DFT results

- Dy4CrGa12 in Im-3m, (111) surface: RPBE (remark: on the Dy4Ga9 side of (111), next to Cr and Dy, at a higher saddle than the lowest, with the bond at 1.23 Å) RPBE transition-state energy for N2 dissociation 0.91 eV
- Ti2AlGe3 in Amm2, (001) slab: RPBE (remark: on the first side of (001), next to Ge and Ti, at a higher saddle than the lowest, with the bond at 1.26 Å) RPBE transition-state energy for N2 dissociation 1.723 eV
- HfTi4N4 in C2/m, (31-2) surface: RPBE (remark: on (31−2), nearest to Ti, at a higher saddle than the lowest, with the bond at 1.15 Å) RPBE transition-state energy for N2 dissociation 0.023 eV
- Y2Zn3Si in Pmc21, (112) slab: RPBE (remark: on the second side of (112), next to Si, Y and Zn, at a higher saddle than the lowest, with the bond at 2.01 Å) RPBE transition-state energy for N2 dissociation 0.516 eV